optB88-vdW//rev-vdW-DF2 predicts that COOH(ads) on Mo(321) precovered with cyclopentadienyl (Cp) groups at 2.4 per nm² (cell cross-section 1.67 nm^2) (remark: the same calculation in rev-vdW-DF2 missed its lab check on clean surfaces; the layer has a lower arrangement that the search missed; the clean surface's cell may differ in width) has a change in adsorption energy from the clean surface (positive if weaker) of 0.30 eV. r²SCAN+rVV10//rev-vdW-DF2 gives CH3CH(CH3)OH adsorbed on Ru(0001) already carrying 2.9 CH2CHCH2 adsorbates per square nanometre (cell cross-section 1.02 nm^2) (remark: the same calculation in rev-vdW-DF2 missed its lab check on clean surfaces; it binds differently on the clean surface) a change in adsorption energy from the clean surface (positive if weaker) of 0.27 eV. r²SCAN+rVV10//rev-vdW-DF2 gives CH3CH(CH3)OH adsorbed on Rh(111) already carrying 3.0 CH2CHCH2 adsorbates per square nanometre (cell cross-section 1.01 nm^2) (remark: the same calculation in rev-vdW-DF2 missed its lab check on clean surfaces; the slab's lower magnetic state isn't used; it binds differently on the clean surface) a change in adsorption energy from the clean surface (positive if weaker) of 0.23 eV. r²SCAN+rVV10//rev-vdW-DF2 predicts that CH2 adsorbed on Ir(111) precovered with 1.9 hfac per nm² (1.61 nm² cell, hfac: hexafluoroacetylacetonate) (remark: the same calculation in rev-vdW-DF2 missed its lab check on clean surfaces; an adsorbed state may be short-lived; the clean surface's cell may differ in width) has a change in adsorption energy from the clean surface (positive if weaker) of 0.01 eV.